Computed values

HSE06 gives a vanadium-for-Si substitution in 3C-silicon carbide (space group F-43m, cubic) (3C polytype, charge 0, spin 1/2, about D2d symmetry, nucleus: C with 4 Si at 1.88 to 1.89 Å, 4.76 Å from the atom with the most spin, mean of 8 alike) a principal ¹³C hyperfine coupling constant of smallest magnitude of 0.84 MHz, a principal ¹³C hyperfine coupling constant of intermediate magnitude of 0.90 MHz, a ¹³C hyperfine tensor eigenvalue with the largest absolute value of 1.31 MHz and a core-polarization correction to the ¹³C Fermi-contact hyperfine coupling of 0.07 MHz.